Simulation summary

At the DFT (PBEsol) level, W on In's site in ZnInGaO4 in R3m (ordered model, charge +2, 1 unpaired electron) (remark: its small supercell probably lowers the symmetry) shows a shortest W–O interatomic distance of 1.93 angstrom, a 2nd shortest W-O interatomic distance around W of 1.97 angstrom, a d(W–O) for the 3rd–4th nearest O atoms of 2.00 angstrom, a 5th shortest W–O interatomic distance of 2.02 angstrom and a 6th shortest W–O interatomic distance of 2.03 angstrom.